Simulation summary

CuAl2-type Cr₂B, dilute Ti impurity
functional: DFT-r2SCAN
dilute heat of solution of Ti: -0.30 eV
enthalpy of solution of Ti at saturation: 1.35 eV
volume change per Ti solute atom: 4.8 Å³

Zr₂GeN in #194, dilute Ti impurity
functional: DFT-r2SCAN
dilute heat of solution of Ti: -1.40 eV
enthalpy of solution of Ti at saturation: 0.20 eV
volume change per Ti solute atom: -7.0 Å³

MnFe₆Co₅ in #65, dilute Ti impurity
functional: DFT-r2SCAN
dilute heat of solution of Ti: -0.74 eV
enthalpy of solution of Ti at saturation: -0.17 eV
volume change per Ti solute atom: 2.1 Å³

B19 MoIr in Pmma, dilute Ti solute
functional: DFT-r2SCAN
dilute heat of solution of Ti: -1.06 eV
enthalpy of solution of Ti at saturation: 0.54 eV
volume change per Ti solute atom: 0.6 Å³

Hf₄TaN₄ in #87, dilute Ti impurity
functional: DFT-r2SCAN
dilute heat of solution of Ti: -0.69 eV
enthalpy of solution of Ti at saturation: -0.15 eV
volume change per Ti solute atom: -1.1 Å³

Sc₂Zr₃N₄ in #164, dilute Ti impurity
functional: DFT-r2SCAN
dilute heat of solution of Ti: -0.08 eV
enthalpy of solution of Ti at saturation: 0.20 eV
volume change per Ti solute atom: -5.3 Å³

TaRu₇ in #187, dilute Ti impurity
functional: DFT-r2SCAN
dilute heat of solution of Ti: -1.06 eV
enthalpy of solution of Ti at saturation: 0.62 eV
volume change per Ti solute atom: -2.2 Å³

ScHf₄N₅ in #166, dilute Ti impurity
functional: DFT-r2SCAN
dilute heat of solution of Ti: -2.13 eV
enthalpy of solution of Ti at saturation: 0.00 eV
volume change per Ti solute atom: -3.3 Å³